First-principles data

r²SCAN run on Al2Cu2S2TeSe (Cm), on the lattice of Sc2Cu2S2TeSe finished: calculated smallest direct gap = 0.998 eV
MS1 run on Ti3VC2P2 (P3m1) finished: density of states within about 0.2 eV of the Fermi level = 0.429 states/eV per atom
r²SCAN run on AlLiO6Pb2 (R3) finished: static permittivity = 15.4
HSE12 run on NaPPtS4 (I4/mcm) finished: mean electron mass = 0.55 m_e
PBEsol run on sodium indate (NaInO2) (I-42d) (remark: doubtful: it relaxed to a cell whose proportions differ from the given one's by over 8%) finished: static permittivity = 7.6
DD-r2SCANH run on K2AgSbO4 (I-4), +1% biaxial strain in the (001) plane finished: calculated smallest direct gap = 3.892 eV
rev-vdW-DF2 run on ordered Sn0.4Si0.2Ge0.4 (R3m), pressurized to 2 GPa finished: density of states within about 0.2 eV of the Fermi level = 0.118 states/eV per atom
LDA run on Cd3Sn2ZnO6 (C2) finished: mean electron mass = 1.11 m_e
MGGAC run on Al2WO6 (P-31m) finished: mean electron mass = 1.81 m_e
PET-MAD-S 1.6 (machine-learned potential) run on ordered Mg0.5Cd0.5Te (P-4m2), (001)-plane biaxial strain: -1.5% finished: energy relative to the unstrained cell = 1.664 meV/atom, mean in-plane stress, positive in tension = -0.530 GPa
HISS run on AuLa2LiO2Te2 (P-4m2) finished: elastic constant C13 = 44.69 GPa, elastic constant C33 = 81.61 GPa, elastic constant C44 = 27.68 GPa, Poisson's ratio (Hill average) = 0.289, longitudinal speed of sound in a polycrystal = 3.872 km/s, transverse speed of sound in a polycrystal = 2.109 km/s
HLE17 run on ordered LuTa0.5Nb0.5O4 (I-4) finished: mean electron mass = 4.30 m_e
optPBE-vdW run on AgHfZr (I4mm) finished: calculated band gap = 0.00 eV
PBEsol run on S2SeTe3Zn6 (Cm) finished: volume = 24.0 Å³/atom
HSE06 run on ordered CdS0.75Te0.25 (Cm), uniaxial strain ∥ [100]: -1% finished: lattice constant a = 15.65 Å, lattice constant b = 4.302 Å, lattice constant c = 7.400 Å, density = 5.053 g/cm³, mean distance to the nearest neighbour = 2.585 Å, shortest distance from S to its first shell of neighbours = 2.537 Å
HSE06 run on P2Te2O7 (C2/m) finished: mean distance from the P site to its 6 nearest neighbours = 2.136 Å
PBEsol run on Ag2MgSe4Sn (I-4) (remark: doubtful) finished: lattice thermal conductivity across the c axis at 300 K = 0.830 W/(m K)
PBEsol run on AgRh (P-3m1) finished: resistivity from phonons at 300 K (in the basal plane) = 10.39 μΩ cm, resistivity from phonons at 300 K (along c) = 12.99 μΩ cm, electron-phonon coupling constant λ = 0.265, electrons' mean free path at 300 K = 8.316 nm
GFN1-xTB (tight binding) run on Al2PAs (Pmn21) finished: lowest optical phonon at the zone centre (negative if imaginary) = 63.85 cm⁻¹
LDA run on Mg4SnZn (P4/mmm) finished: volume = 23.4 Å³/atom
r²SCAN run on TaPd (P4/nmm), -0.8% uniaxial strain along [100] finished: volume = 16.4 Å³/atom
PET-MAD-S 1.6 (machine-learned potential) run on PtWZr6 (I4/mmm), uniaxial strain ∥ [110]: -0.8% finished: energy relative to the unstrained cell = 0.422 meV/atom, uniaxial stress, positive in tension = -0.814 GPa
rev-vdW-DF2 run on Nb8Tl (Fmmm), on the lattice of Nb8Al finished: density of states within about 0.2 eV of the Fermi level = 0.884 states/eV per atom
LDA run on CoTe (P63/mmc) (remark: without LO-TO splitting) finished: top optical phonon = 230 cm-1